Computed values

formula  space group  experiment  functional  result
intermetallic NbRhPdCu  I-4m2  -  r2SCAN  bare conduction-electron plasma energy Ep 4.85 eV; lowest unscreened intraband plasma energy over electric-field directions 4.41 eV; lowest plasmon energy 11.01 eV; solar absorptance of an opaque sample 43 %; daylight transmittance of a 10 nm film 15 %; width of the hyperbolic region 0.00 eV
Rh3PtSn4  Pm  -  r2SCAN  bare conduction-electron plasma energy Ep 5.08 eV; lowest unscreened intraband plasma energy over electric-field directions 3.28 eV; lowest plasmon energy 15.67 eV; localized surface plasmon resonance quality factor −ε1/ε2 at 633 nm 0.15; solar absorptance of an opaque sample 43 %; daylight transmittance of a 10 nm film 30 %
lanthanum palladium arsenide La₂Pd₆As₃  P-62m  -  r2SCAN  bare conduction-electron plasma energy Ep 2.58 eV; lowest unscreened intraband plasma energy over electric-field directions 2.48 eV; lowest plasmon energy 11.54 eV; solar absorptance of an opaque sample 45 %; daylight transmittance of a 10 nm film 25 %; width of the hyperbolic region 0.00 eV
TiMo  Cmmm  -  r2SCAN  bare conduction-electron plasma energy Ep 6.99 eV; lowest unscreened intraband plasma energy over electric-field directions 6.81 eV; lowest plasmon energy 10.73 eV; localized surface plasmon resonance quality factor −ε1/ε2 at 633 nm 0.24; solar absorptance of an opaque sample 33 %; daylight transmittance of a 10 nm film 18 %
intermetallic V₆MnIn  Pm-3  -  r2SCAN  bare conduction-electron plasma energy Ep 2.80 eV; lowest plasmon energy 19.52 eV; localized surface plasmon resonance quality factor −ε1/ε2 at 633 nm 0.31; solar absorptance of an opaque sample 35 %; daylight transmittance of a 10 nm film 18 %; absorptive part ε2 of the interband dielectric function averaged from 800 to 2500 nm 64
intermetallic La₂Pt₃CuSn₄  P-4m2  -  r2SCAN  bare conduction-electron plasma energy Ep 4.70 eV; lowest unscreened intraband plasma energy over electric-field directions 3.94 eV; lowest plasmon energy 12.92 eV; solar absorptance of an opaque sample 44 %; daylight transmittance of a 10 nm film 31 %; width of the hyperbolic region 0.00 eV
hcp Pt  -  Pt (fcc, Fm-3m): plasma energy 5.15 eV (optical)  r2SCAN  bare conduction-electron plasma energy Ep 8.53 eV; lowest unscreened intraband plasma energy over electric-field directions 8.19 eV; localized surface plasmon resonance quality factor −ε1/ε2 at 633 nm 1.2; solar absorptance of an opaque sample 21 %; daylight transmittance of a 10 nm film 22 %; width of the hyperbolic region 0.00 eV
intermetallic ScZrAl₂  Pmmm  -  r2SCAN  bare conduction-electron plasma energy Ep 3.63 eV; lowest plasmon energy 15.26 eV; solar absorptance of an opaque sample 44 %; daylight transmittance of a 10 nm film 26 %; width of the hyperbolic region 0.00 eV; absorptive part ε2 of the interband dielectric function averaged from 800 to 2500 nm 32
intermetallic ZrTi₆Mo₂  P-3m1  -  r2SCAN  bare conduction-electron plasma energy Ep 2.91 eV; lowest unscreened intraband plasma energy over electric-field directions 2.26 eV; lowest plasmon energy 9.75 eV; localized surface plasmon resonance quality factor −ε1/ε2 at 633 nm 0.22; solar absorptance of an opaque sample 37 %; daylight transmittance of a 10 nm film 24 %
cerium yttrium nickel silicide Ce₂YNi₂Si₂  R-3m  -  r2SCAN  bare conduction-electron plasma energy Ep 2.09 eV; lowest unscreened intraband plasma energy over electric-field directions 2.02 eV; lowest plasmon energy 14.52 eV; localized surface plasmon resonance quality factor −ε1/ε2 at 633 nm 0.10; solar absorptance of an opaque sample 42 %; daylight transmittance of a 10 nm film 23 %
L12 PdAu₃  -  -  r2SCAN  bare conduction-electron plasma energy Ep 7.27 eV; lowest plasmon energy 21.41 eV; localized surface plasmon resonance quality factor −ε1/ε2 at 633 nm 0.46; solar absorptance of an opaque sample 34 %; daylight transmittance of a 10 nm film 33 %; absorptive part ε2 of the interband dielectric function averaged from 800 to 2500 nm 10
palladium copper selenide Pd₆CuSe₂  Fmmm  -  r2SCAN  bare conduction-electron plasma energy Ep 3.63 eV; lowest unscreened intraband plasma energy over electric-field directions 2.49 eV; lowest plasmon energy 16.69 eV; localized surface plasmon resonance quality factor −ε1/ε2 at 633 nm 0.28; solar absorptance of an opaque sample 38 %; daylight transmittance of a 10 nm film 24 %
intermetallic Y₃Mg₃CuZn₂  P-62m  -  r2SCAN  bare conduction-electron plasma energy Ep 3.65 eV; lowest unscreened intraband plasma energy over electric-field directions 2.89 eV; lowest plasmon energy 3.80 eV; width of the transparency window above the plasmon 0.00 eV; localized surface plasmon resonance quality factor −ε1/ε2 at 633 nm 0.83; solar absorptance of an opaque sample 35 %
intermetallic BaMgAl₃  I-4m2  -  r2SCAN  bare conduction-electron plasma energy Ep 3.86 eV; lowest unscreened intraband plasma energy over electric-field directions 2.83 eV; lowest plasmon energy 11.34 eV; solar absorptance of an opaque sample 43 %; daylight transmittance of a 10 nm film 19 %; width of the hyperbolic region 0.00 eV
intermetallic Hf₂Rh₅Al  Pbam  -  r2SCAN  bare conduction-electron plasma energy Ep 3.21 eV; lowest unscreened intraband plasma energy over electric-field directions 2.51 eV; lowest plasmon energy 14.54 eV; solar absorptance of an opaque sample 47 %; daylight transmittance of a 10 nm film 18 %; width of the hyperbolic region 0.00 eV
intermetallic Mg₄AgAu₁₅  P4/mmm  -  r2SCAN  bare conduction-electron plasma energy Ep 7.64 eV; lowest unscreened intraband plasma energy over electric-field directions 7.33 eV; localized surface plasmon resonance quality factor −ε1/ε2 at 633 nm 2.1; solar absorptance of an opaque sample 20 %; daylight transmittance of a 10 nm film 46 %; width of the hyperbolic region 0.00 eV
intermetallic PrPdSn  Pnma  -  r2SCAN  bare conduction-electron plasma energy Ep 3.22 eV; lowest unscreened intraband plasma energy over electric-field directions 2.88 eV; lowest plasmon energy 12.99 eV; solar absorptance of an opaque sample 50 %; daylight transmittance of a 10 nm film 35 %; width of the hyperbolic region 0.00 eV
intermetallic Sr₂Zn₃Ga₅  P-4m2  -  r2SCAN  bare conduction-electron plasma energy Ep 5.57 eV; lowest unscreened intraband plasma energy over electric-field directions 4.06 eV; lowest plasmon energy 12.35 eV; localized surface plasmon resonance quality factor −ε1/ε2 at 633 nm 0.29; solar absorptance of an opaque sample 36 %; daylight transmittance of a 10 nm film 22 %
intermetallic La₂IrCu₂  C2/m  -  r2SCAN  bare conduction-electron plasma energy Ep 2.67 eV; lowest unscreened intraband plasma energy over electric-field directions 2.38 eV; lowest plasmon energy 11.86 eV; solar absorptance of an opaque sample 44 %; daylight transmittance of a 10 nm film 27 %; width of the hyperbolic region 0.00 eV
yttrium rhodium arsenide Y₂RhAs₂  P6₃/mmc  -  r2SCAN  bare conduction-electron plasma energy Ep 3.10 eV; lowest unscreened intraband plasma energy over electric-field directions 0.70 eV; lowest plasmon energy 16.12 eV; solar absorptance of an opaque sample 55 %; daylight transmittance of a 10 nm film 48 %; width of the hyperbolic region 0.14 eV
intermetallic WCoPt₂  I4/mmm  -  r2SCAN  bare conduction-electron plasma energy Ep 3.70 eV; solar absorptance of an opaque sample 40 %; daylight transmittance of a 10 nm film 14 %; absorptive part ε2 of the interband dielectric function averaged from 800 to 2500 nm 42
PdAsSe  P2₁3  -  r2SCAN  bare conduction-electron plasma energy Ep 3.56 eV; lowest plasmon energy 19.88 eV; solar absorptance of an opaque sample 48 %; daylight transmittance of a 10 nm film 30 %; absorptive part ε2 of the interband dielectric function averaged from 800 to 2500 nm 28
intermetallic MnIr₃  Pm-3m  -  r2SCAN  bare conduction-electron plasma energy Ep 5.59 eV; localized surface plasmon resonance quality factor −ε1/ε2 at 633 nm 0.39; solar absorptance of an opaque sample 26 %; daylight transmittance of a 10 nm film 12 %; absorptive part ε2 of the interband dielectric function averaged from 800 to 2500 nm 78
lanthanum palladium boride La₃Pd₁₃B₂  P6/mmm  -  r2SCAN  bare conduction-electron plasma energy Ep 3.10 eV; lowest plasmon energy 21.45 eV; localized surface plasmon resonance quality factor −ε1/ε2 at 633 nm 0.03; solar absorptance of an opaque sample 42 %; daylight transmittance of a 10 nm film 24 %; width of the hyperbolic region 0.00 eV